At the r2SCAN shifted to the HSE06 gap level, CaSF (#139) shows an onset of direct absorption at 1 per μm of 3.95 eV, a calculated onset above band gap of 0.80 eV, an onset of direct absorption at 10 per μm of 6.10 eV, a direct absorption at 589 nm of 0.00 per μm and an efficiency of an ideal solar cell 0.5 μm thick by direct absorption of 1.0 %.
At the r2SCAN+U shifted to the HSE06 gap level, CeMn(AsO₄)₂ (#119) shows an onset of direct absorption at 1 per μm of 2.77 eV, a calculated onset above band gap of 0.03 eV, an onset of direct absorption at 10 per μm of 3.20 eV, a direct absorption at 589 nm of 0.00 per μm and an efficiency of an ideal solar cell 0.5 μm thick by direct absorption of 7.3 %.
According to r2SCAN+rVV10 shifted to the HSE06 gap, C10H4Ba2O9 (C2/c) has an onset of direct absorption at 1 per μm of 3.77 eV, a calculated onset above band gap of 0.02 eV, an onset of direct absorption at 10 per μm of 4.02 eV, a direct absorption at 589 nm of 0.00 per μm and an efficiency of an ideal solar cell 0.5 μm thick by direct absorption of 0.3 %.
At the r2SCAN+U shifted to the HSE06 gap level, FeAl₂O₄ (#141) shows an onset of direct absorption at 1 per μm of 3.98 eV, a calculated onset above band gap of 0.57 eV, an onset of direct absorption at 10 per μm of 5.88 eV, a direct absorption at 589 nm of 0.00 per μm and an efficiency of an ideal solar cell 0.5 μm thick by direct absorption of 0.1 %.